Simulation summary

HISS predicts that interstitial H near the polar-face SiO2/4H-SiC interfaces, model 3 (interface 2, 4H-SiC(000-1) (C face) against a-SiO2, site 2.0 Å into the SiO2, nearest neighbours 1 C for charge +1 and 1 C for charge -1) (remark: one site in one model; includes a wider rearrangement of the stack; its rebonding leaves an atom further out short of a bond; the H stays a proton, with its electrons on the stack's own atoms; its depth differs with its charge; the same calculation in HSE06 missed its lab check) has an effective correlation energy U (negative for negative-U behavior), charge state 0 of -1.08 eV.